RPBE on rescaled rev-vdW-DF2 geometries predicts that Si/Ta(110) (1.6 Si atoms/nm², most stable site) (remark: the same calculation in rev-vdW-DF2 missed its lab check on pure metals) has an adsorption energy (Si taken from solid Si, negative if exothermic) of -0.68 eV.